First-principles data

Calculations on a Si dangling bond (backed by two Si and one Ge, a centre of the Pb family) with added F near the interface of SiO2 on strained Si0.5Ge0.5(001), lattice-matched in-plane to Si (distance from interface 1 into the Si0.5Ge0.5: 0.9 Å) with HSE06 (remark: one site in one model; shallow levels aren't counted; a lower structure may be missing) yield a stable charge across the gap of Si0.5Ge0.5 of 0.00 e.
Calculations on P on Si's site with added H near the interface of pseudomorphic Si0.5Ge0.5 on Si(001) (3.4 Å into the Si from interface 1) with TASK (remark: one site in one model; shallow levels aren't counted; the passivant doesn't stay bonded at the defect; its depth differs with its charge) yield a stable charge across the gap of Si0.5Ge0.5 of 0.00 e.